[TM] BaFeP (P4/nmm, No. 129): electronic density of states near the Fermi level (within about 0.2 eV) = 0.765 states/eV per atom
[mBEEF] AcZnPO (P4/nmm), (100) surface, 14.3 Å film (remark: doubtful: it includes the strain energy of another functional's geometry): surface energy σ = 0.81 J m-2
[PBEsol] Sc3Ag4Ge2 (P31m), neutral Ag interstitial, 27-atom cell, from the pure elements: ΔEf = 2.61 eV
[PBEsol] Sc4Ga3Si (Pmm2, No. 25), Sb_Si center, substituted fraction x = 1/4: substitution energy E_sub = 0.05 eV